Calculations on As on Al's site in zinc-blende AlAs [F-43m] (in its lowest form at each charge) with r²SCAN (remark: not checked against measurements) yield an isotropic principal value of the elastic dipole (positive if it expands the crystal) (charge +1, Fermi level at the valence band top) of 2.8 eV.

Calculations on the aqueous cleavage of the Ge-Ge bond of GeH(GeH3)2-GeH3 (a cluster model of germanium) by water (3 further explicit waters, in pure water, direct path with no adduct) with r²SCAN-D4/SMD//B3LYP-D4 (remark: this method missed its lab check; no saddle was found, so a constrained structure stands in for it) yield a Gibbs energy of the first transition state relative to the separated reactants (Ge-O forms, Ge-Ge breaks and H transfer, 25 °C) of 175.7 kJ/mol.

Calculations on gaseous GeCl4(NHMe2) (name: tetrachloro(dimethylamine)germanium) with ωB97M-V without VV10//ωB97X-D3(BJ) yield a dipole moment of 6.35 D.

Calculations on the gas-phase dissociative electron attachment e⁻ + ZrCpCl3 → ZrCl3 + Cp⁻ with B2GP-PLYP-D3(BJ)//ωB97X-D3(BJ) (remark: not checked against measurements) yield a thermochemical threshold energy at 0 K of 2.60 eV.

With HSE, we obtain for Br migration by the interstitial mechanism in alpha-Al2O3 [R-3c] (path: the lowest for long-range travel, charge +1) (remark: not checked against measurements) a migration barrier of 1.62 eV.

Calculations on an interstitial arsenic atom (Asᵢ) in Si-I (charge 0, spin 1/2, about Cs symmetry, nucleus: Si with 1 As at 2.27 Å and 3 Si at 2.31 to 2.36 Å, 2.27 Å from the atom with the most spin) with r²SCAN on HSE06 geometries (remark: the isotropic part lacks core polarization) yield an isotropic ²⁹Si hyperfine coupling a of 10.5 MHz and an axial ²⁹Si hyperfine coupling b (A∥ = a + 2b) of 0.88 MHz.

Calculations on O-deficient orthorhombic Pca2_1 Hf₀.₅Zr₀.₅O₂ with uncompensated vacancies on 3.12% of the O sites (σ = 0, Hf₁₆Zr₁₆O₆₂ SQS (one configuration), homogeneous P reversal through P4_2/nmc) with HSE06 on r²SCAN+rVV10 geometries (remark: not checked against measurements) yield a switching barrier of 60.2 meV per formula unit.

Calculations on adsorbed CCC(C)CCHCO on Ru(101̄1) with r²SCAN+rVV10//rev-vdW-DF2 (remark: the same calculation in rev-vdW-DF2 missed its lab check) yield a formation energy (against CH4(g), H2O(g) and H2(g)) of 9.31 eV.

With PW6B95-D3(BJ)//ωB97X-D3(BJ), we obtain for the product-side complex on the gas-phase ligand-exchange pathway from Ni(CH₂CHCH₂)₂ + SiH₂Cl₂ to Ni(CH₂CHCH₂)Cl + SiH₂ClCH₂CHCH₂ (in the singlet electronic state) (remark: not checked against measurements) an enthalpy at 298 K relative to the separated reactants of -32.3 kJ/mol.

With RPBE on PBEsol geometries, we obtain for nitrogen interstitial at an edge dislocation with Burgers vector b = 1/2⟨111⟩ in Mo [Im3̄m] (b = 1/2⟨111⟩, line direction ⟨112⟩, slip plane (110), defect spacing of 7.7 Å along the line) (remark: the same calculation in r2SCAN missed its lab check in other metals) a binding energy to the dislocation (positive if they attract) of 1.51 eV.

With r²SCAN+rVV10, we obtain for one H2O molecule in non-crystalline SiCN hydrogenated to 39 at.% H (cell formula Si₃₆N₂₂C₂₈H₅₄) (saddle point at a single cell's diffusion bottleneck, whose center is 1.24 Å from the closest atom of the guest-free glass, closest contact d(H–N) = 1.76 Å) (remark: the glass is a bond-switching model; for the intact gas, which may also react with the glass) a harmonic wavenumber of the guest with the glass held still (highest mode) of 3800 cm-1, a harmonic wavenumber of the guest with the glass held still (2nd highest mode) of 3430 cm-1, a harmonic wavenumber of the guest with the glass held still (3rd highest mode) of 1600 cm-1, a harmonic wavenumber of the guest with the glass held still (4th highest mode) of 730 cm-1, a harmonic wavenumber of the guest with the glass held still (5th highest mode) of 520 cm-1 and a harmonic wavenumber of the guest with the glass held still (6th highest mode) of 330 cm-1.

With rev-vdW-DF2, we obtain for the N_Te–V_Te complex with the vacancy across the layer in free-standing monolayer 2H-MoTe₂ (remark: not checked against measurements) a formation energy when neutral (from N2 gas and solid Te) of 1.96 eV.

Calculations on an O atom (bonded to 3 In and 1 Ga at 1.88 to 2.28 Å) in a-InGaZnO (In:Ga:Zn = 3:1:2) (quenched, defect-free, sample ID 1) with r²SCAN (remark: such values missed their lab check; a learned potential made the glass) yield a quadrupole coupling C_Q of ¹⁷O of -2.95 MHz and a field-gradient asymmetry η of 0.88.

With r²SCAN, we obtain for an O atom (bonded to 1 In, 1 Ga and 2 Zn; 3.38 Å from the defect) at an O vacancy (charge 0; the missing O was bonded to 2 In and 1 Zn; nearest metals Zn at 1.7 Å, In at 1.9 Å, In at 2.1 Å, In at 3.3 Å and Zn at 3.5 Å) in amorphous In-Ga-Zn oxide (In:Ga:Zn = 2:1:3) (remark: such values missed their lab check; a learned potential made the glass; it may ionize in a larger cell) a quadrupole coupling C_Q of ¹⁷O of -1.60 MHz and a field-gradient asymmetry η of 0.66.

Calculations on the etch step *ReCl + *Cl → ReCl2(g) (the Re is an adatom, and takes Cl from the terrace) on Re(0001) with a terrace Cl density of 3.8 per nm² (cell area 1.05 nm²) with r²SCAN+rVV10 (remark: the open-shell product is less sure) yield a zero-point correction to the reaction energy (to the separated products) of -0.03 eV.

With r²SCAN-D4//ωB97X-D3(BJ), we obtain for the gas-phase dissociative ionization e⁻ + HfCl2(NMe2)2 → HfCl(NMe2)2⁺ + Cl + 2 e⁻ (remark: not checked against measurements) a thermochemical threshold energy at 0 K of 11.45 eV.

With HSE, we obtain for interstitial Al in zinc-blende GaP [F-43m] (remark: a lower state may be missing; the guest may have taken a host atom's site; a charge may not be stable; this method missed its lab check) a transition level above valence band (+1/-1) of 2.17 eV and a transition level below conduction band (+1/-1) of 0.09 eV.

With optB86b-vdW on r²SCAN geometries, we obtain for hafnium replacing aluminum (Hf_Al) in TiAl₃ [I4/mmm] (lowest-energy inequivalent site, rich limits bounded by the elemental phases or spontaneous vacancy formation, competing compounds not considered) (remark: not checked against measurements) a solution energy (Ti-rich, Hf from bulk Hf) of -0.04 eV and a solution energy (Al-rich, Hf from bulk Hf) of 0.50 eV.

With LC-ωPBE-D3(BJ)/SMD//B3LYP-D4, we obtain for In–N bond rupture by aqueous HF₂⁻ attack on the [In(OH)₃–NH₂]⁻ cluster used to model InN in alkali (3 added explicit waters, c(etchant) = 1 mol/L, via initial addition of the new group to the metal) (remark: this method missed its lab check; continuum solvation is poor at so high a charge; includes the metal's uptake of water; the metal may hold too few waters) a Gibbs energy of the reactant complex relative to the separated reactants (25 °C) of -44.5 kJ/mol, a Gibbs energy of the first transition state relative to the separated reactants (In-F forms, 25 °C) of -31.1 kJ/mol, a Gibbs energy of the first intermediate relative to the separated reactants (with the bond whole and a new group other than water on the metal, 25 °C) of -60.7 kJ/mol, a Gibbs energy of the second transition state relative to the separated reactants (In-F forms, 25 °C) of -50.1 kJ/mol, a Gibbs energy of the second intermediate relative to the separated reactants (with the bond whole and a new group other than water on the metal, 25 °C) of -66.4 kJ/mol and a Gibbs energy of the third transition state relative to the separated reactants (In-N breaks, 25 °C) of -35.0 kJ/mol.

Calculations on gaseous TaF4(OiPr) (name: tetrafluoro(isopropoxo)tantalum) with binary-encounter-Bethe (BEB) theory on Hartree-Fock orbitals with an ωB97M-V threshold (remark: not checked against measurements; Hartree-Fock's electronic state may differ from DFT's) yield an electron-impact ionization rate coefficient (Maxwellian electrons, kT = 2 eV) of 7.9e-17 m³/s, an electron-impact ionization rate coefficient (Maxwellian electrons, kT = 3 eV) of 9.9e-16 m³/s, an electron-impact ionization rate coefficient (Maxwellian electrons, kT = 5 eV) of 9.7e-15 m³/s and an electron-impact ionization rate coefficient (Maxwellian electrons, kT = 10 eV) of 7.1e-14 m³/s.

With ωB97M-V/C-PCM//B3LYP-D4, we obtain for aqueous In-O scission with the HF/H₃O⁺ pair as the etchant (InF₂(H₂O)-OIn(OH)₂(H₂O) cluster for In₂O₃) (3 additional explicit water molecules, 1 M preassociated etchant, incoming ligand binds to the metal first) (remark: this method missed its lab check; rough, as its top isn't a saddle; the metal has fewer neighbors than in many solids, so may react far more easily than its film; the metal may hold too few waters; ωB97M-V's barriers on metals are below measured ones; forms with a further bridge, which can be much lower, were left out) a Gibbs energy barrier at 25 °C (largest rise from the reactants or any minimum reached first) of 99.1 kJ/mol and a log10 of the Eyring rate per bond in s⁻¹ (25 °C, 1 mol/L of preassociated etchant) of -4.6.

With optB88-vdW//r²SCAN+rVV10, we obtain for the reaction OH* + AcOH → OAc* + H2O (AcOH = acetic acid) on Cu₂O(100) with 5.6 bridging OH/nm² (model of native copper oxide) (supercell area of 1.43 nm²) (remark: not checked against measurements) a reaction energy (from the separated reactants to the adsorbed products) of -0.43 eV, a reaction energy (from the separated reactants to the separated products) of -0.15 eV and a desorption energy of the gaseous product of 0.29 eV.

Calculations on the product complex of the gas-phase protolysis Co(CH2CHCH2)(CO)3 + HCOOH → Co(HCOO)(CO)3 + CH3CHCH2 (singlet) with ωB97X-D3(BJ) yield a Co-C distance (bond that the reaction breaks) of 2.10 Å, a Co-C Mayer bond order (bond that the reaction breaks) of 1.16, a H-O distance (bond that the reaction breaks) of 4.43 Å, a H-O Mayer bond order (bond that the reaction breaks) of 0.00, a Co-O distance (bond that the reaction forms) of 1.93 Å and a Co-O Mayer bond order (bond that the reaction forms) of 0.66.

Calculations on the (201)[010] symmetric tilt grain boundary in C11b WSi₂ with r²SCAN (remark: a lower structure may exist) yield a shortest Si-Si distance of 2.38 Å, a shortest Si-W distance of 2.51 Å and a shortest W-W distance of 2.52 Å.